Simulation summary

formula & symmetry & case & functional & remark & result \\
\hline
TaPd & P4/nmm, #129 & - & r2SCAN + Boltzmann transport with electron-phonon scattering & this method missed its lab check on Hall coefficients for a constant mean free path; so anisotropic that a polycrystal's value can lie far from the mean & ordinary weak-field Hall coefficient at 295 K (negative if electron-like) (field along a) 2.88 ×10⁻¹⁰ m³/C; ordinary weak-field Hall coefficient at 295 K (negative if electron-like) (field along c) 0.109 ×10⁻¹⁰ m³/C; ordinary weak-field Hall coefficient at 295 K (negative if electron-like) (averaged over directions) 1.96 ×10⁻¹⁰ m³/C; phonon-limited Hall mobility at 295 K (from the means over directions) 14 cm²/(V s) \\
Sc3MgRu2 & P4/mmm, #123 & r2SCAN-relaxed structure & r2SCAN + Boltzmann transport with a constant mean free path & this method missed its lab check & ordinary weak-field Hall coefficient at 295 K (negative if electron-like) (field along a) 4.29 ×10⁻¹⁰ m³/C; ordinary weak-field Hall coefficient at 295 K (negative if electron-like) (field along c) 0.225 ×10⁻¹⁰ m³/C; ordinary weak-field Hall coefficient at 295 K (negative if electron-like) (averaged over directions) 2.93 ×10⁻¹⁰ m³/C \\
Re2C & P63/mmc, #194 & r2SCAN-relaxed structure & LAK + Boltzmann transport with a constant relaxation time & the same calculation in r2SCAN missed its lab check on Hall coefficients for a constant mean free path; so anisotropic that a polycrystal's value can lie far from the mean & ordinary weak-field Hall coefficient at 295 K (negative if electron-like) (field along a) 0.896 ×10⁻¹⁰ m³/C; ordinary weak-field Hall coefficient at 295 K (negative if electron-like) (field along c) -2.10 ×10⁻¹⁰ m³/C; ordinary weak-field Hall coefficient at 295 K (negative if electron-like) (averaged over directions) -0.102 ×10⁻¹⁰ m³/C \\
La3Al & Pm-3m, #221 & r2SCAN-relaxed structure & PBEsol + Boltzmann transport with a constant relaxation time & the same calculation in r2SCAN missed its lab check on Hall coefficients for a constant mean free path; the lattice has imaginary phonons at 295 K in one or more functionals & ordinary weak-field Hall coefficient at 295 K (negative if electron-like) -0.270 ×10⁻¹⁰ m³/C \\
La3Sn5 & Cmcm & r2SCAN structure, axes b < a < c & HSE06 + Boltzmann transport with a constant relaxation time & the same calculation in r2SCAN missed its lab check on Hall coefficients for a constant mean free path & ordinary weak-field Hall coefficient at 295 K (negative if electron-like) (field along a) -8.09 ×10⁻¹⁰ m³/C; ordinary weak-field Hall coefficient at 295 K (negative if electron-like) (field along b) -14.5 ×10⁻¹⁰ m³/C; ordinary weak-field Hall coefficient at 295 K (negative if electron-like) (field along c) -6.31 ×10⁻¹⁰ m³/C; ordinary weak-field Hall coefficient at 295 K (negative if electron-like) (averaged over directions) -9.62 ×10⁻¹⁰ m³/C \\
ZrIrSi & Pnma, #62 & structure optimized with r2SCAN, axes chosen so that c > a > b & r2SCAN + SOC + Boltzmann transport with a constant relaxation time & the same calculation in r2SCAN missed its lab check on Hall coefficients for a constant mean free path; the mean Hall coefficient's sign depends on the scattering that is assumed & ordinary weak-field Hall coefficient at 295 K (negative if electron-like) (field along a) -0.006 ×10⁻¹⁰ m³/C; ordinary weak-field Hall coefficient at 295 K (negative if electron-like) (field along b) 0.724 ×10⁻¹⁰ m³/C; ordinary weak-field Hall coefficient at 295 K (negative if electron-like) (field along c) -2.44 ×10⁻¹⁰ m³/C; ordinary weak-field Hall coefficient at 295 K (negative if electron-like) (averaged over directions) -0.574 ×10⁻¹⁰ m³/C \\
Cd3In & Pm-3m, #221 & r2SCAN-relaxed structure & LAK + Boltzmann transport with a constant mean free path & the same calculation in r2SCAN missed its lab check; the lattice has imaginary phonons at 295 K in one or more functionals & ordinary weak-field Hall coefficient at 295 K (negative if electron-like) -0.196 ×10⁻¹⁰ m³/C \\
NbGa3 & I4/mmm & r2SCAN structure & HSE06 + Boltzmann transport with a constant relaxation time & the same calculation in r2SCAN missed its lab check on Hall coefficients for a constant mean free path & ordinary weak-field Hall coefficient at 295 K (negative if electron-like) (field along a) -35.7 ×10⁻¹⁰ m³/C; ordinary weak-field Hall coefficient at 295 K (negative if electron-like) (field along c) 65.4 ×10⁻¹⁰ m³/C; ordinary weak-field Hall coefficient at 295 K (negative if electron-like) (averaged over directions) -1.99 ×10⁻¹⁰ m³/C \\
hexagonal Pd2As & - & r2SCAN-relaxed structure & PBEsol + Boltzmann transport with a constant mean free path & the same calculation in r2SCAN missed its lab check & ordinary weak-field Hall coefficient at 295 K (negative if electron-like) (field along a) 0.257 ×10⁻¹⁰ m³/C; ordinary weak-field Hall coefficient at 295 K (negative if electron-like) (field along c) 1.11 ×10⁻¹⁰ m³/C; ordinary weak-field Hall coefficient at 295 K (negative if electron-like) (averaged over directions) 0.543 ×10⁻¹⁰ m³/C \\
ε-TiH2 & I4/mmm, #139 & r2SCAN-relaxed structure & PBEsol + Boltzmann transport with a constant mean free path & the same calculation in r2SCAN missed its lab check & ordinary weak-field Hall coefficient at 295 K (negative if electron-like) (field along a) -0.783 ×10⁻¹⁰ m³/C; ordinary weak-field Hall coefficient at 295 K (negative if electron-like) (field along c) -5.44 ×10⁻¹⁰ m³/C; ordinary weak-field Hall coefficient at 295 K (negative if electron-like) (averaged over directions) -2.34 ×10⁻¹⁰ m³/C \\
ThCr2Si2-type SrCo2Si2 & I4/mmm, #139 & r2SCAN-relaxed structure & HSE06 + Boltzmann transport with a constant mean free path & the same calculation in r2SCAN missed its lab check; the mean Hall coefficient's sign depends on the scattering that is assumed & ordinary weak-field Hall coefficient at 295 K (negative if electron-like) (field along a) 3.98 ×10⁻¹⁰ m³/C; ordinary weak-field Hall coefficient at 295 K (negative if electron-like) (field along c) -4.62 ×10⁻¹⁰ m³/C; ordinary weak-field Hall coefficient at 295 K (negative if electron-like) (averaged over directions) 1.11 ×10⁻¹⁰ m³/C \\
Nb3Si & I-4, #82 & r2SCAN-relaxed structure & PBEsol + Boltzmann transport with a constant relaxation time & the same calculation in r2SCAN missed its lab check on Hall coefficients for a constant mean free path; a component's sign depends on the scattering that is assumed & ordinary weak-field Hall coefficient at 295 K (negative if electron-like) (field along a) -2.24 ×10⁻¹⁰ m³/C; ordinary weak-field Hall coefficient at 295 K (negative if electron-like) (field along c) 2.73 ×10⁻¹⁰ m³/C; ordinary weak-field Hall coefficient at 295 K (negative if electron-like) (averaged over directions) -0.587 ×10⁻¹⁰ m³/C \\
ZrNiSi & Pnma, #62 & structure optimized with r2SCAN, axes chosen so that c > a > b & r2SCAN + SOC + Boltzmann transport with a constant mean free path & the same calculation in r2SCAN missed its lab check & ordinary weak-field Hall coefficient at 295 K (negative if electron-like) (field along a) -110 ×10⁻¹⁰ m³/C; ordinary weak-field Hall coefficient at 295 K (negative if electron-like) (field along b) 5.21 ×10⁻¹⁰ m³/C; ordinary weak-field Hall coefficient at 295 K (negative if electron-like) (field along c) 49.0 ×10⁻¹⁰ m³/C; ordinary weak-field Hall coefficient at 295 K (negative if electron-like) (averaged over directions) -18.7 ×10⁻¹⁰ m³/C \\
SrPd5 & P6/mmm, #191 & r2SCAN-relaxed structure & r2SCAN + Boltzmann transport with a constant relaxation time & this method missed its lab check on Hall coefficients for a constant mean free path; the mean Hall coefficient's sign depends on the scattering that is assumed & ordinary weak-field Hall coefficient at 295 K (negative if electron-like) (field along a) -1.03 ×10⁻¹⁰ m³/C; ordinary weak-field Hall coefficient at 295 K (negative if electron-like) (field along c) 0.734 ×10⁻¹⁰ m³/C; ordinary weak-field Hall coefficient at 295 K (negative if electron-like) (averaged over directions) -0.442 ×10⁻¹⁰ m³/C \\
ZrIrSn & P-62m, #189 & r2SCAN-relaxed structure & r2SCAN + Boltzmann transport with a constant mean free path & this method missed its lab check; so anisotropic that a polycrystal's value can lie far from the mean; numerically unsure, as it hardly conducts in one direction & ordinary weak-field Hall coefficient at 295 K (negative if electron-like) (field along a) 15.2 ×10⁻¹⁰ m³/C; ordinary weak-field Hall coefficient at 295 K (negative if electron-like) (field along c) 145 ×10⁻¹⁰ m³/C; ordinary weak-field Hall coefficient at 295 K (negative if electron-like) (averaged over directions) 58.4 ×10⁻¹⁰ m³/C \\
LaGaBi2 & P6/mmm, #191 & r2SCAN-relaxed structure & HSE06 + Boltzmann transport with a constant relaxation time & the same calculation in r2SCAN missed its lab check on Hall coefficients for a constant mean free path; without dispersion, so weakly bound layers or chains may lie too far apart; a component's sign depends on the scattering that is assumed; so anisotropic that a polycrystal's value can lie far from the mean & ordinary weak-field Hall coefficient at 295 K (negative if electron-like) (field along a) -6.72 ×10⁻¹⁰ m³/C; ordinary weak-field Hall coefficient at 295 K (negative if electron-like) (field along c) 21.9 ×10⁻¹⁰ m³/C; ordinary weak-field Hall coefficient at 295 K (negative if electron-like) (averaged over directions) 2.82 ×10⁻¹⁰ m³/C \\
dhcp La & P63/mmc & r2SCAN structure & PBEsol + Boltzmann transport with a constant relaxation time & the same calculation in r2SCAN missed its lab check on Hall coefficients for a constant mean free path; the structure isn't fully relaxed; the lattice has imaginary phonons at 295 K in one or more functionals & ordinary weak-field Hall coefficient at 295 K (negative if electron-like) (field along a) -1.62 ×10⁻¹⁰ m³/C; ordinary weak-field Hall coefficient at 295 K (negative if electron-like) (field along c) -3.31 ×10⁻¹⁰ m³/C; ordinary weak-field Hall coefficient at 295 K (negative if electron-like) (averaged over directions) -2.18 ×10⁻¹⁰ m³/C \\
SrCo2Al9 & P6/mmm & r2SCAN structure & LAK + Boltzmann transport with a constant mean free path & the same calculation in r2SCAN missed its lab check & ordinary weak-field Hall coefficient at 295 K (negative if electron-like) (field along a) 13.0 ×10⁻¹⁰ m³/C; ordinary weak-field Hall coefficient at 295 K (negative if electron-like) (field along c) 6.12 ×10⁻¹⁰ m³/C; ordinary weak-field Hall coefficient at 295 K (negative if electron-like) (averaged over directions) 10.7 ×10⁻¹⁰ m³/C \\
LaPdP & P63/mmc, #194 & r2SCAN-relaxed structure & r2SCAN + SOC + Boltzmann transport with a constant mean free path & the same calculation in r2SCAN missed its lab check; the mean Hall coefficient's sign depends on the scattering that is assumed; so anisotropic that a polycrystal's value can lie far from the mean & ordinary weak-field Hall coefficient at 295 K (negative if electron-like) (field along a) -14.5 ×10⁻¹⁰ m³/C; ordinary weak-field Hall coefficient at 295 K (negative if electron-like) (field along c) -1.94 ×10⁻¹⁰ m³/C; ordinary weak-field Hall coefficient at 295 K (negative if electron-like) (averaged over directions) -10.3 ×10⁻¹⁰ m³/C \\
W2OsB2 & Pnnm, #58 & r²SCAN geometry, c < a < b setting & r2SCAN + Boltzmann transport with a constant mean free path & this method missed its lab check; the mean Hall coefficient's sign depends on the scattering that is assumed; the bands' parts of the mean Hall coefficient nearly cancel, so unequal scattering could change even its sign & ordinary weak-field Hall coefficient at 295 K (negative if electron-like) (field along a) 0.456 ×10⁻¹⁰ m³/C; ordinary weak-field Hall coefficient at 295 K (negative if electron-like) (field along b) 1.07 ×10⁻¹⁰ m³/C; ordinary weak-field Hall coefficient at 295 K (negative if electron-like) (field along c) 0.000 ×10⁻¹⁰ m³/C; ordinary weak-field Hall coefficient at 295 K (negative if electron-like) (averaged over directions) 0.509 ×10⁻¹⁰ m³/C \\
CaZnSi & P63/mmc & r2SCAN structure & HSE06 + Boltzmann transport with a constant relaxation time & the same calculation in r2SCAN missed its lab check on Hall coefficients for a constant mean free path; its Fermi surface is small, so slight doping could change this greatly; the mean Hall coefficient's sign depends on the scattering that is assumed & ordinary weak-field Hall coefficient at 295 K (negative if electron-like) (field along a) 79.2 ×10⁻¹⁰ m³/C; ordinary weak-field Hall coefficient at 295 K (negative if electron-like) (field along c) 449 ×10⁻¹⁰ m³/C; ordinary weak-field Hall coefficient at 295 K (negative if electron-like) (averaged over directions) 203 ×10⁻¹⁰ m³/C \\
YPt2Si2 & P4/nmm, #129 & r2SCAN-relaxed structure & r2SCAN + Boltzmann transport with a constant relaxation time & this method missed its lab check on Hall coefficients for a constant mean free path & ordinary weak-field Hall coefficient at 295 K (negative if electron-like) (field along a) 1.60 ×10⁻¹⁰ m³/C; ordinary weak-field Hall coefficient at 295 K (negative if electron-like) (field along c) 0.104 ×10⁻¹⁰ m³/C; ordinary weak-field Hall coefficient at 295 K (negative if electron-like) (averaged over directions) 1.10 ×10⁻¹⁰ m³/C \\
LiCaGe2 & Pnma, #62 & structure optimized with r2SCAN, axes chosen so that c > a > b & r2SCAN + Boltzmann transport with a constant mean free path & this method missed its lab check; so anisotropic that a polycrystal's value can lie far from the mean & ordinary weak-field Hall coefficient at 295 K (negative if electron-like) (field along a) 4.52 ×10⁻¹⁰ m³/C; ordinary weak-field Hall coefficient at 295 K (negative if electron-like) (field along b) 10.8 ×10⁻¹⁰ m³/C; ordinary weak-field Hall coefficient at 295 K (negative if electron-like) (field along c) 6.81 ×10⁻¹⁰ m³/C; ordinary weak-field Hall coefficient at 295 K (negative if electron-like) (averaged over directions) 7.39 ×10⁻¹⁰ m³/C \\
ScCu2 & I4/mmm, #139 & r2SCAN-relaxed structure & r2SCAN + Boltzmann transport with a constant mean free path & this method missed its lab check & ordinary weak-field Hall coefficient at 295 K (negative if electron-like) (field along a) -1.72 ×10⁻¹⁰ m³/C; ordinary weak-field Hall coefficient at 295 K (negative if electron-like) (field along c) 2.55 ×10⁻¹⁰ m³/C; ordinary weak-field Hall coefficient at 295 K (negative if electron-like) (averaged over directions) -0.297 ×10⁻¹⁰ m³/C \\